Simulation summary

DFT-PBEsol run on B1 cadmium(II) oxide, Ge_Cd, sublattice concentration 1/16 finished: average DOS within approximately ±0.4 eV of the Fermi level = 0.064 states/eV per atom
DFT-PBEsol run on CsRb4Br5 in Immm, no. 71, (100) slab, film thickness 9.8 Å finished: E_vac − E_VBM = 5.47 eV
HISS run on NpS2 in P4/nmm, no. 129, (001) slab, film thickness 22.4 Å (remark: doubtful: this k-mesh is coarse for a metal) finished: work function φ = 5.64 eV
DFT-PBEsol run on SrMgAgZn in R3m, no. 160 finished: C13 = 18.35 GPa, C33 = 41.56 GPa, C44 = 12.73 GPa, Hill-averaged Poisson ratio = 0.290, polycrystalline P-wave velocity = 3.563 km/s, transverse acoustic velocity v_T in polycrystalline form = 1.938 km/s